1. dehydrated amorphous SiO2 with 1.4 free OH groups per nm² and strained, exposed Si atoms, PCl3 adsorbed, supercell area of 1.45 nm²: transition-state theory on ωB97M-V//r2SCAN+rVV10 (remark: not checked against measurements; one patch of a glass that a learned potential made; the slab has a lower form) Arrhenius activation energy of molecular desorption (250 °C) 0.55 eV, log10 of the rate constant of molecular desorption in s⁻¹ (150 °C) 9.5, log10 of the rate constant of molecular desorption in s⁻¹ (250 °C) 10.7, log10 of the rate constant of molecular desorption in s⁻¹ (350 °C) 11.6, log10 of the rate constant of molecular desorption in s⁻¹ (450 °C) 12.2
2. amorphous Si3N4 with surface densities of 4.3 NH2 and 4.3 NH per nm², RuO4 adsorbed on a full inhibitor layer of butanal (bound by butanal → C4H8O*; 0.9 per nm²), supercell area of 1.16 nm²: transition-state theory on r2SCAN+rVV10 (remark: not checked against measurements; one patch of a glass that a learned potential made; the slab has a lower form; with estimated vibrations) Arrhenius activation energy of molecular desorption (250 °C) 0.68 eV, log10 of the prefactor of molecular desorption in s⁻¹ (250 °C) 15.4, log10 of the rate constant of molecular desorption in s⁻¹ (150 °C) 7.2, log10 of the rate constant of molecular desorption in s⁻¹ (250 °C) 8.8, log10 of the rate constant of molecular desorption in s⁻¹ (350 °C) 9.9